monoclinic NbReSe2Te2 (P2/m) by GGA-PBE (remark: doubtful: it includes the strain energy of another functional's geometry) → ΔHf -0.30 eV atom⁻¹
tetragonal MgCd2Mn3Te6 (P4/mmm) by SCAN (remark: doubtful: it includes the strain energy of another functional's geometry) → ΔHf -0.43 eV atom⁻¹
SnCdSi2O6 (C2/c) by SCAN (remark: doubtful: it includes the strain energy of another functional's geometry) → ΔHf -2.35 eV atom⁻¹
trigonal In2AlGaAs4 (P3m1) by PET-OMAD-S (machine-learned potential) → ΔHf -0.26 eV atom⁻¹